Computed values

We ran HISS on neutral Mg$_{\mathrm{Ti}}$ in tetragonal Pt$_2$Ti$_2$Mg [#127] (30-atom cell) and found that its electronic DOS in a window of about ±0.4 eV centered on the Fermi energy is 0.429 states/eV per atom. We ran DFT-HSE06 on tetragonal SnAlGa$_5$ [#123] and found that its electronic DOS in a window of about ±0.4 eV centered on the Fermi energy is 0.333 states/eV per atom.